{"formula": "wurtzite AlN with Mg on 12.5% of the cation sites and Zr on 12.5% of the cation sites, with the dopants confined to every second basal plane", "case": "stress-free, Al36Mg6Zr6N48 cell, single domain", "xc": "r2SCAN+rVV10", "remark": "not checked against measurements", "piezoelectric tensor component e33 [C/m²]": 1.78, "piezoelectric tensor component e31 [C/m²]": -0.61, "piezoelectric tensor component e15 [C/m²]": -0.38, "effective piezoelectric stress coefficient e31,f of a clamped film [C/m²]": -1.34}
{"formula": "wz-AlN with a cation-site La concentration of 8.33%", "case": "(0001) film, +1% epitaxial strain, one Al44La4N48 SQS supercell, single-domain state", "xc": "r2SCAN+rVV10", "remark": "not checked against measurements", "piezoelectric tensor component e33 [C/m²]": 1.70, "piezoelectric tensor component e31 [C/m²]": -0.53, "piezoelectric tensor component e15 [C/m²]": -0.37, "effective piezoelectric stress coefficient e31,f of a clamped film [C/m²]": -1.11}
{"formula": "indium-doped HfO2 in the polar Pca2_1 phase, In on 6.25% of cation sites with compensating V_O on 1.56% of O sites", "case": "one Hf30In2O63 quasi-random supercell as a single-domain (001) film, equibiaxial strain of -2%, Voigt axes set with 1 on the long axis and 3 on the polarization vector counted from the fluorite structure", "xc": "r2SCAN", "remark": "not checked against measurements", "piezoelectric tensor component e33 [C/m²]": -0.51, "piezoelectric tensor component e31 [C/m²]": -0.89, "piezoelectric tensor component e32 [C/m²]": -1.23, "piezoelectric tensor component e15 [C/m²]": 0.01, "piezoelectric tensor component e24 [C/m²]": 0.73}
{"formula": "wurtzite GaN with 12.5% Sr and 12.5% Ge on the cation sublattice", "case": "cell and ions relaxed to zero stress, one Ga36Sr6Ge6N48 SQS cell, single ferroelectric domain", "xc": "PBEsol", "remark": "not checked against measurements; the gap is narrow, which makes responses unsure", "piezoelectric tensor component e33 [C/m²]": 0.72, "piezoelectric tensor component e31 [C/m²]": -0.32, "piezoelectric tensor component e15 [C/m²]": -0.31, "effective piezoelectric stress coefficient e31,f of a clamped film [C/m²]": -0.55}